r²SCAN-D4//ωB97X-D3(BJ) run on gas-phase ion-pair formation e⁻ + Si(NMe2)2(NEtMe) → Si(NMe2)(NEtMe)⁺ + NMe2⁻ + e⁻ (remark: not checked against measurements) finished: thermochemical threshold energy at 0 K = 8.72 eV
HSE06-D3(BJ)//r²SCAN+rVV10 run on Si(100)-(2×1), with one H on each dimer atom, reaction pyridine → C5H5N* (in which the surface's Si-Si bond parts), 1.18 nm² cell (remark: not checked against measurements) finished: reaction energy (from the separated reactants to the adsorbed products) = -0.20 eV
ωB97M-V//r²SCAN+rVV10 run on YF3(010), reaction Y* + 3 F* + Si(CH3)3(OCH3)(g) → Y vacancy + YF2(OCH3)(g) + SiF(CH3)3(g) at a top Y atom (originally bonded to 8 F), 1.66 nm² cell (remark: r2SCAN+rVV10 missed its lab check on which materials etch) finished: overall reaction energy per atom removed = 6.69 eV
HSE06-D3(BJ)//r²SCAN+rVV10 run on amorphous Al2O3 with 7.2 OH per nm², reaction O-H* + Hf(MeCp)2Me2 → O-Hf(MeCp)2Me* + CH4 (Hf(MeCp)2Me2 = dimethylbis(methylcyclopentadienyl)hafnium), 2.22 nm² cell (remark: r2SCAN+rVV10 missed its lab check on barriers; one patch of a glass that a learned potential made; the slab has a lower form) finished: transition-state energy (relative to the separated reactants) = -0.83 eV